Computed values

- Hf2Zr2S5Se3 in Pm: LDA electron effective mass 0.42 m_0
- Hg3STe2 in P1, triclinic: r2SCAN electron effective mass 0.55 m_0
- MgZn3Te4 in P-4m2: LDA electron effective mass 0.10 m_0
- fcc argon in Fm-3m, cubic, at a pressure of 3 GPa: HSE06+D3 electron effective mass 0.50 m_0; vs experiment: Ar (solid, Fm-3m) at ambient pressure: electron mass = 0.45 m_e (from Wannier series of methyl iodide impurity, impurity absorption spectra)
- Al2GaPAs2 in Imm2, orthorhombic, [100], [001] shear strain component = +2.25%: LDA (remark: doubtful: the differences between the cells may be largely numerical noise or rounding) electron effective mass 0.32 m_0
- K2TiBr4I2 in C2/m, monoclinic, at a pressure of 6 GPa: MVS (remark: doubtful) electron effective mass 1.24 m_0
- C2H8Cl2N4Te2Zn in P-1, triclinic: rVV10 electron effective mass 1.74 m_0
- HgGaAlSe3Te in P1, triclinic: r2SCAN electron effective mass 0.17 m_0
- Sc2CdS4 thiospinel: r2SCAN electron effective mass 0.30 m_0
- Hg3Zn2S5 in I-4m2, +1% uniaxial strain along [001]: r2SCAN electron effective mass 0.08 m_0
- In3Sc2N5 in C2/m, monoclinic, +3% uniaxial strain parallel to [001]: PBEsol electron effective mass 0.17 m_0
- Lu5N3O3 in Pmm2, orthorhombic: r2SCAN electron effective mass 0.42 m_0
- Na2ThSb2 in P-3m1: r2SCAN+SOC electron effective mass 0.66 m_0
- TiSnPt2S8 in C2/m, monoclinic, +0.8% uniaxial strain parallel to [001]: GFN1-xTB (tight binding) (remark: doubtful) electron effective mass 0.95 m_0
- yttrium tantalate in P21, monoclinic: PBEsol electron effective mass 1.38 m_0
- C7H4NiO2S7 in C2/c, monoclinic: optB88-vdW+U electron effective mass 4.49 m_0